Relaxed structures from a DFT study of the gas-phase protolysis Ti(OH)3F + H2O → Ti(OH)4 + HF

They can include metastable forms and fragments. Learned potentials proposed many of the starting structures.

The reactants' complex (1 F, 5 H, 4 O and 1 Ti atoms, singlet), relaxed in ωB97X-D3(BJ):
11
pbc="F F F"
Ti 0.532 -0.03 -0.155
F 0.686 -1.804 -0.388
O -0.029 0.435 1.534
H 0.574 0.883 2.138
O -0.186 0.893 -1.529
H -1.135 0.888 -1.697
O 2.22 0.572 -0.177
H 2.607 1.236 -0.757
O -1.762 -0.779 0.041
H -1.827 -0.551 0.982
H -1.68 -1.742 0.009
